Calculated properties

Formula; Symmetry; System; Functional; Seebeck coefficient at 600 K (doping 1e+18 per cm³) [μV/K]; Seebeck coefficient at 600 K (doping 1e+19 per cm³) [μV/K]; Seebeck coefficient at 600 K (doping 1e+20 per cm³) [μV/K]; Seebeck coefficient at 600 K (doping 1e+21 per cm³) [μV/K]
Y3CuSiS7; P63, no. 173; n-type conduction; HSE06+SOC; -600; -402; -209; -41